Calculated properties

[DD-PBE0 on HSE06 geometries] rutile TiO2 in P42/mnm, Ru on Ti's site, charge +2, spin 1, about C2 symmetry: net spin on all the O atoms = 0.65 electrons, net spin on all the Ru atoms = 1.30 electrons, net spin on all the Ti atoms = 0.05 electrons
[PBEsol on HSE06 geometries] baddeleyite (ZrO2), S-on-O substitution (S_O), charge +1, spin 1/2, on the O site with 3 Zr at a mean 2.09 Å, about C1 symmetry (remark: this charge is never the stable one): net spin on all the O atoms = 0.46 electrons, net spin on all the S atoms = 0.49 electrons, net spin on all the Zr atoms = 0.04 electrons
[DD-PBE0 on HSE06 geometries] ZrSiO4 in I41/amd, vacancy of Zr, charge -1, spin 1/2, about C1 symmetry (remark: this charge is never the stable one; the state is in doubt): net spin on all the O atoms = 1.01 electrons, net spin on all the Si atoms = -0.01 electrons, net spin on all the Zr atoms = -0.01 electrons